{"compound": "Si dangling bond (backed by three N) near the interface of SiO2 on Si3N4 (model 2)", "system": "5.4 Å into the amorphous Si3N4 from interface 1", "method": "HSE06 hybrid DFT", "remark": "one site in one model; a metastable level; this method missed its lab check", "(+1/0) charge transition level above the a-Si₃N₄ VBM [eV]": 1.80, "thermodynamic transition level (+1/0), energy below the conduction band minimum of amorphous Si₃N₄ [eV]": 2.64, "(+1/0) charge transition level above the a-SiO₂ VBM [eV]": 4.56, "thermodynamic transition level (+1/0), energy below the conduction band minimum of amorphous SiO₂ [eV]": 2.91}
{"compound": "vacant N site near the boundary between non-crystalline Al₂O₃ and non-crystalline Si₃N₄", "system": "0.2 Å into the amorphous Si3N4 from interface 2, at a site bonded to 2 Al + 2 Si", "method": "HISS", "remark": "one site in one model; the same calculation in HSE06 missed its lab check", "(0/-1) charge transition level above the a-Si₃N₄ VBM [eV]": 2.71}